formula, space group, theory, result
hexagonal La6NbNi, P63/mmc, r2SCAN meta-GGA, volume 30.5 Å³ per atom
Ga5C4, C2, r2SCAN meta-GGA, density 4.87 g/cm³; energy above competing phases 39 meV/atom; cohesive energy 4.92 eV/atom; states at Fermi level 0.12 per eV per atom
cubic TiCrCuAl, F-43m, DFT (PBEsol), bulk modulus 154 GPa
orthorhombic Cr4B, Cmcm, r2SCAN meta-GGA, magnetic moment 0.00 μB per atom